First-principles data

| crystal | space group | system | method | result |
|---|---|---|---|---|
| SrAl4 | I4/mmm | - | PBE+D3(BJ) | atomic volume 21.6 Å³ per atom |
| ordered NaCl0.5Br0.5 | R-3m | under biaxial strain of +2% in the (10-10) plane | GW (G0W0@PBE) | theoretical VBM–CBM gap 6.69 eV |
| MgCdZnO3 | Imm2 | -1.5% [100] uniaxial strain | DFT (PBE) | atomic volume 13.7 Å³ per atom |
| Ba2Ti2Co2As4O | I4/mmm | +2.4% biaxial strain parallel to (001), zero out-of-plane strain | DFT (PBE) | magnetization M 0.13 μB per atom |